First-principles data

Calculations on the fcc Cu Σ17(410)[001] STGB with a solute Ru atom (substituting on the most open Cu site, one solute atom per 0.79 nm²) with r2SCAN (remark: this method missed its lab check) yield a segregation energy from substitutional solution in bulk copper (negative when the solute is bound) of -0.29 eV.